First-principles data

At the PET-MAD-S 1.6 (machine-learned potential) level, CdZn4Se5 [R3m, no. 160] (remark: without LO-TO splitting) shows a highest phonon wavenumber at q = 0 (without LO–TO splitting) of 239 cm-1.

At the HSE level, PbGaAlSe4 [P4/nbm, no. 125] (remark: without LO-TO splitting) shows a highest phonon wavenumber at q = 0 (without LO–TO splitting) of 401 cm-1.

According to HSE03, ZnSe [Fm-3m] (+3% biaxial strain in the (001) plane, other dimensions held) has a near-Fermi-level density of states (DOS, window half-width ≈ 0.2 eV) of 0.214 states/eV per atom, a mean Fermi velocity ⟨v_F⟩ of 3.869 10⁵ m/s, an E_strain of 17.07 meV/atom and a ⟨σ_∥⟩ (tension positive) of 4.366 GPa.

At the r²SCAN level, BaIr2Co [R3m, no. 160] shows a volume of 22.9 Å³/atom.

According to r²SCAN, Na3La2AcTe6 [C2/m, no. 12] has an average distance between Ac and its 6 nearest neighbours of 3.321 angstrom and an average distance between La and its 6 nearest neighbours of 3.249 angstrom.

According to GGA-PBEsol, SrCaBiI [R3m, no. 160] (remark: without LO-TO splitting) has a highest phonon wavenumber at q = 0 (without LO–TO splitting) of 169 cm-1.

At the GGA-PBEsol level, TaAl [P-6m2, no. 187] shows a ρ_ab (phonon-limited, 300 K) of 11.24 μΩ-cm, a c-axis electron-phonon resistivity at 300 K of 30.32 μΩ-cm, a λ_e-ph of 0.426 and a mean free path l_e of conduction electrons at 300 K of 8.733 nm. Measurements on TaAl (phase not stated) find a resistivity of 27 μΩ cm.

At the optB88-vdW level, vulcanite copper(II) telluride ((001)-plane biaxial strain: +4.5%) shows a lowest optical phonon frequency at Γ (imaginary shown as negative) of 67.69 cm-1.

At the r²SCAN level, VRuGe [P-6m2, no. 187] shows a density of 8.909 g/cm^3, a nearest-neighbor distance averaged over all atoms of 2.529 angstrom, a unit-cell edge length a of 4.164 angstrom, a unit-cell parameter c of 2.788 angstrom and a mean V-site bond distance (CN = 14) of 2.780 angstrom.

At the GGA-PBEsol level, gallium orthotantalate (GaTaO4) [C2/m, no. 12] shows a lowest optical phonon frequency at Γ (imaginary shown as negative) of 84.71 cm-1, a mean high-frequency relative permittivity of 4.276, a direction-averaged lattice contribution to the thermal conductivity at 300 K of 8.326 W/m-K, a κ_l,avg (300 K, no isotope scattering) of 8.336 W/m-K and an orientationally averaged refractive index in the long-wavelength limit of 2.068.

At the SevenNet-l3i5+D3(BJ) (machine-learned potential) level, In2Si2TeS5 [Cm] shows a volume of 23.0 Å³/atom.

At the SevenNet-l3i5 (machine-learned potential) level, GaAlB2P4 [Amm2, no. 38] shows a VRH shear modulus G of 58.53 GPa, an E_Hill of 153.7 GPa, a polycrystalline Poisson's ratio ν (Hill average) of 0.313, a Vickers hardness (empirical model) of 8.838 GPa, a longitudinal sound velocity v_l (polycrystalline) of 7.999 km s⁻¹ and a S-wave velocity of the polycrystalline material of 4.171 km s⁻¹.

According to OFR2, CoPtW2P4 [P-3m1, no. 164] has a formation energy from the elements of -0.44 eV/atom.

According to BLYP, Fe2NiPd [Cmmm, no. 65] has a total magnetic moment per atom of 1.63 μB/atom.

At the LDA level, MoCdInF6 [P312, no. 149] (remark: doubtful: it relaxed to a cell whose proportions differ from the given one's by over 8%) shows a formation energy from the elements of -2.14 eV/atom.

According to GGA-PBEsol, InAlPAs [R3m, no. 160] (+3% biaxial (0001) strain at constant perpendicular cell length) has an E_strain of 21.00 meV/atom and a ⟨σ_∥⟩ (tension positive) of 4.450 GPa.

At the vdW-DF3-opt2 level, BaSrLa2Au8 [Immm, no. 71] shows a near-Fermi-level density of states (DOS, window half-width ≈ 0.4 eV) of 0.563 states/eV per atom.

At the DD-RSH-CAM level, CsRbSeF6 [P3m1, no. 156] shows a computed direct gap E_g,dir of 8.699 eV.

At the rVV10 level, hafnium triselenide (HfSe3) [P2_1/m, no. 11] (under +0.75% shear between [100] and [010]) shows a lowest optical phonon frequency at Γ (imaginary shown as negative) of 42.97 cm-1.

According to GGA-PBEsol, Ta4Au [I4/m, no. 87] ((110)-plane biaxial strain: +2%) has a near-Fermi-level density of states (DOS, window half-width ≈ 0.2 eV) of 0.879 states/eV per atom, an E_strain of 11.42 meV/atom and a ⟨σ_∥⟩ (tension positive) of 5.104 GPa.

According to HSE12+SOC, Al2WO6 [P-31m, no. 162] has a volume of 9.2 Å³/atom.

According to LMBJ, CsRb3Au2HCl [Pm, no. 6] has an electron effective mass of 0.74 m_e.

At the GGA-PBEsol level, LaYTe2F2 [P2/m, no. 10] shows an electron effective mass of 0.38 m_e.

At the GGA-PBEsol level, In3N2P [P3m1, no. 156] ([11-20] axis strained uniaxially by +1%) shows a lowest optical phonon frequency at Γ (imaginary shown as negative) of 33.76 cm-1.

According to HSE, CsLi2As [Pmmn, no. 59] (in the CsLi2Sb lattice) has a computed E_g of 1.11 eV.

At the optPBE-vdW level, MgTiIrZn [F-43m, no. 216] shows a lowest optical phonon frequency at Γ (imaginary shown as negative) of 106.4 cm-1.

At the GGA-PBEsol level, TaCu [P-6m2] shows a formation energy from the elements of 0.26 eV/atom.

At the LDA level, cubic lead titanium oxide [Pm-3m, no. 221] shows a lowest optical phonon frequency at Γ (imaginary shown as negative) of -128.7 cm-1.

According to MACE-MPA-0 (machine-learned potential), Ti5MoCo4 [P4/mmm, no. 123] ((110)-plane biaxial strain: +1.5%) (remark: without LO-TO splitting) has a highest phonon wavenumber at q = 0 (without LO–TO splitting) of 305 cm-1.

According to GGA-PBEsol, aluminium diboride (AlB2) [P6/mmm, no. 191] has a unit-cell edge length a of 2.999 angstrom, a unit-cell parameter c of 3.259 angstrom, a density of 3.179 g/cm^3 and a nearest-neighbor distance averaged over all atoms of 1.947 angstrom. In the lab, it shows a = 3, c = 3.24 Å (hexagonal) and a density of 3.19 g/cm³ (hexagonal, X-ray).

At the r²SCAN-L level, Ti3VC4 [Pm-3m, no. 221] shows a near-Fermi-level density of states (DOS, window half-width ≈ 0.4 eV) of 0.309 states/eV per atom.

According to TPSS, ZrMn2As2 [I4/mmm] has a total magnetic moment per atom of 1.05 μB/atom.